Crystal	Space group	Theory	E_f [eV/atom]
Sr4Ti3TaO12	Im-3m	r2SCAN+U	-3.4